Calculated properties

Within MACE-MPA-0 (machine-learned potential), ZrTi2CuIn2 [I4/mmm] is found to have a formation energy per atom of -0.16 eV per atom.